Calculated properties

formula & system & method & dTS(Mo–C) of the bond cleaved in the reaction [Å] & lower bound on the imaginary frequency of the transition state [cm⁻¹] & zero-point vibrational energy (ZPVE) correction to the transition-state energy vs separated reactants [eV] \\
\hline
Cu(100) carrying one Cl per two surface atoms in fourfold hollows, c(2×2) ordered & reaction Mo(CO)6 → Mo(CO)5* + CO* (and then CO leaves to the gas), 1.01 nm² periodic slab model & r2SCAN+rVV10 & 3.10 & 84 & -0.03 \\